Crystal & Space group & Functional & Remark & Total magnetic moment per atom [Bohr magnetons per atom] \\
\hline
NaTaTeO$_{6}$ & #149 & HSE06 & - & 0.00 \\
CuTi4Te8 & P3m1 & r²SCAN & the magnetic order is undecided & 0.00 \\